Computed values

formula	symmetry	system	method	remark	result
zirconia (ZrO2)	Pca21, #29	-	DFT (r2SCAN)	-	E − E(P21/c) 16.78 meV atom⁻¹
La3Zn2Sn	P4/mmm, #123	-	DFT-PBEsol	-	bulk modulus B0 54 GPa
Ba2CrNbS5O	I4mm, #107	-	DFT (LDA)	not the ground state	DOS near EF (about ±0.4 eV) 0.345 states/eV per atom; spin polarisation of the electronic states near the Fermi level 40.25 %; maximum spin magnetic moment on a single atom 2.775 μ_B
NbRhSn	F-43m, #216	uniaxially strained by +0.75% along [111]	WC	-	theoretical Eg^dir 0.836 eV
MgSnTe2	R-3m, #166	-	PET-OMAD-S (machine-learned potential)	-	elastic stiffness constant C44 33.34 GPa; polycrystalline Poisson's ratio ν (Hill average) 0.273; polycrystalline longitudinal elastic wave velocity vl 3.631 km s⁻¹; polycrystalline transverse sound velocity 2.028 km s⁻¹; Debye temperature from elastic constants 220.3 K
HfTiNbZn	P4mm, #99	-	mBEEF	-	ΔEf -0.10 eV atom⁻¹
HfNbNi	P4/nmm, #129	-	hybrid DFT (HSE06)	-	theoretical bandgap energy 0.00 eV
strontium peroxide (SrO2)	Cmcm, #63	uniaxially strained by -1% along [100]	DFT-PBEsol	-	static dielectric constant 6.9